Computed values

1. near-interfacial O_i defect in an a-Al2O3/a-InGa3Zn2O8 stack, on the a-Al2O3 side, 2.9 Å from interface 2, bonds: 2 O at charge +2, 3 Al at charge -2: DFT (r2SCAN) (remark: one site in one model; a metastable level in HSE06; the same calculation in HSE06 missed its lab check) defect level (-1/-2) above EV of a-InGa3Zn2O8 1.48 eV
2. clean β-Si3N4(10-10) surface, surface N atom (bonded to 2 Si, and to Zr of the adsorbate; level with the adsorbate-free surface's top heavy atom; one of 2 alike) beside reacted ZrCl4 (split into Cl2Zr (on N and Si) and 2 × Cl (on Si)), coverage = 0.76/nm2: HSE06 ΔSCF on r2SCAN+rVV10 geometries (remark: its lab check passed, but had no case like this; other products may be lower) N 1s core-level binding energy (CLBE, from the surface's pre-adsorption vacuum level, aligned to one measured peak) 403.26 eV, N 1s binding energy shift relative to the substrate peak -0.33 eV